Computed values

Compound & Space group & System & Functional & Shortest Cl–Cl distance [Å] \\
\hline
Si$_{15}$Cl & R-3m, No. 166 & small pair separation & PBEsol & 3.271 \\
Bi$_8$Se$_5$Cl & R-3m, No. 166 & two widely spaced dopants & r2SCAN+D3(BJ) & 6.960 \\
Pd$_6$Se$_7$Cl & P2$_1$/m, No. 11 & intermediate defect pair & r2SCAN & 4.828 \\
Ag$_2$Cd$_4$Tl$_2$S$_7$Cl & P1, No. 1 & intermediate defect pair & r2SCAN & 5.753 \\
ordered Li$_2$MnBr$_{3.5}$Cl$_{0.5}$ & P1, No. 1 & small pair separation & HSE06 & 3.611 \\
Ca$_2$Hf$_2$Ge$_2$O$_9$Cl & P1, No. 1 & small pair separation & r2SCAN & 3.033 \\
Nb$_3$W$_9$S$_{16}$Cl$_2$Te$_6$ & P3, No. 143 & small pair separation & r2SCAN+D3(BJ) & 3.292 \\